Computed values

crystal & space group & functional & result \\
\hline
Tl4BiF7 & C2/m & r2SCAN+rVV10 & distance between the nearest bismuth and fluorine atoms 2.25 angstrom; distance between the nearest thallium and fluorine atoms 2.42 angstrom \\
MgMnFeO4 & P4122 & r2SCAN+U & distance between the nearest manganese and oxygen atoms 1.94 angstrom; distance between the nearest magnesium and oxygen atoms 1.96 angstrom; distance between the nearest iron and oxygen atoms 1.98 angstrom \\
Ir$_{2}$Ca$_{2}$Ge & C2/c, #15 & r²SCAN & distance between the nearest iridium and germanium atoms 2.48 angstrom; distance between the nearest calcium and iridium atoms 2.98 angstrom \\
SrGe$_{2}$Br$_{6}$ & P2$_{1}$/c, #14 & r2SCAN+rVV10 & distance between the nearest germanium and bromine atoms 2.58 angstrom; distance between the nearest strontium and bromine atoms 3.02 angstrom \\
WNb$_{3}$Ta$_{4}$ & P4/mmm, #123 & r²SCAN & distance between the nearest tantalum and tungsten atoms 2.80 angstrom; distance between the nearest tantalum and niobium atoms 2.85 angstrom \\
InZnHf & P$\bar{6}$m2, #187 & r²SCAN & distance between the nearest zinc and indium atoms 2.62 angstrom; distance between the nearest hafnium and zinc atoms 3.07 angstrom \\
indium monoselenide & C2/m, #12 & r2SCAN+rVV10 & distance between the nearest indium and selenium atoms 2.65 angstrom \\
arsenic triiodide & R$\bar{3}$, #148 & r2SCAN+rVV10 & distance between the nearest arsenic and iodine atoms 2.69 angstrom \\
Sn$_{2}$Sr$_{6}$NF & Fm$\bar{3}$m, #225 & r2SCAN+rVV10 & distance between the nearest strontium and nitrogen atoms 2.51 angstrom; distance between the nearest strontium and fluorine atoms 2.68 angstrom; distance between the nearest strontium and tin atoms 3.67 angstrom \\
SnCoTcTi & F$\bar{4}$3m, #216 & r²SCAN & distance between the nearest technetium and tin atoms 2.67 angstrom; distance between the nearest titanium and cobalt atoms 2.67 angstrom; distance between the nearest titanium and technetium atoms 2.67 angstrom \\
C$_{10}$H$_{20}$Cl$_{3}$NbO$_{2}$ & P$\bar{1}$, #2 & r2SCAN+rVV10 & distance between the nearest hydrogen and carbon atoms 1.09 angstrom; C–C nearest-neighbor distance 1.31 angstrom; distance between the nearest carbon and oxygen atoms 1.44 angstrom; distance between the nearest niobium and carbon atoms 2.06 angstrom; distance between the nearest niobium and chlorine atoms 2.40 angstrom \\
Co$_{2}$HfSiB & I4mm, #107 & r²SCAN & distance between the nearest cobalt and boron atoms 2.07 angstrom; distance between the nearest silicon and boron atoms 2.14 angstrom; distance between the nearest hafnium and boron atoms 2.73 angstrom \\